First-principles data

low-density amorphous InGaZnO$_4$ (5.24 g/cm³), In atom (neighbours O at 2.00, 2.06, 2.12 and 2.12 Å; nearest metal Ga at 3.11 Å; 4.31 Å from the defect) at an O vacancy (charge +1; the missing O was bonded to 2 In and 2 Zn; nearest metals In at 2.2 Å, Zn at 2.4 Å, In at 2.5 Å, Zn at 2.6 Å and Ga at 3.7 Å) by r2SCAN (remark: not checked against measurements; a learned potential made the glass; this method's Ga and In couplings were 30 to 70% too small in two measured radicals; the isotropic part lacks core polarization; this form is never the stable one in HSE06) => isotropic ¹¹⁵In hyperfine coupling 85.7 MHz, principal ¹¹⁵In hyperfine value (smallest in size) 82.7 MHz, principal ¹¹⁵In hyperfine value (middle in size) 82.9 MHz, principal ¹¹⁵In hyperfine value (largest in size) 91.6 MHz